DFT results

1. the reaction MoCp(CO)2(NO)* → Mo(CO)2(NO)* + (Cp)* on Mo(110) precovered with 4.6 NH per nm², 1.75 nm² cell: RPBE//rev-vdW-DF2 (remark: the barrier may be far too high, as the path may not begin at the reactant's lowest pose; DFT didn't follow the whole path; the clean surface's value is doubtful) energy of the transition state less that on the clean surface, both relative to the gas 0.79 eV
2. the reaction Rh(hfac)(CO)2* → Rh(CF3C(O)CC(CF3)O)(CO)2* + H* on Rh(211) precovered with 10.1 H per nm², 1.78 nm² cell, hfac: hexafluoroacetylacetonate: RPBE//rev-vdW-DF2 (remark: the barrier may be far too high, as the path may not begin at the reactant's lowest pose; it binds differently on the clean surface) energy of the transition state less that on the clean surface, both relative to the gas 1.05 eV
3. reaction Ir(C2H4)2(acac)* → Ir(CH3C(O)CC(CH3)O)(C2H4)2* + H* on Ir(211) precovered with 2.2 Si per nm², 1.82 nm² cell, acac: acetylacetonate: RPBE//rev-vdW-DF2 (remark: the clean surface's value is doubtful; it binds differently on the clean surface) energy of the transition state less that on the clean surface, both relative to the gas 0.05 eV
4. reaction Ru(PhEt)(chd)* → Ru(cyclo[CH2CHCHCHCHCH])(PhEt)* + H* on Ru(0001) precovered with 7.5 CO per nm², 1.59 nm² cell, PhEt: ethylbenzene, chd: 1,3-cyclohexadiene: RPBE//rev-vdW-DF2 (remark: the top lies below the separated reactants or products) energy of the transition state less that on the clean surface, both relative to the gas 0.29 eV